Crystal  Space group  Functional  Result
MgSn4Te5  R-3m  r²SCAN+rVV10  average Mg Bader charge 1.61 e; average Sn Bader charge 0.71 e; average Te Bader charge -0.89 e
CsZnUSe3  Cmcm  r²SCAN+rVV10  electron effective mass along a 0.24 mₑ; electron effective mass along c 0.59 mₑ; effective electron mass in the b direction 1.4 mₑ
CdPa2O6  Immm  DFT-r2SCAN  main component V_zz of the EFG tensor at Cd 1.35 ×10²¹ V/m²; EFG asymmetry (Cd) 0.55; main component V_zz of the EFG tensor at Pa -5.57 ×10²¹ V/m²; EFG asymmetry (Pa) 0.34
Y6CoSn2  Imm2  DFT-r2SCAN  DOS at the Fermi level (SOC included) 0.39 per eV per atom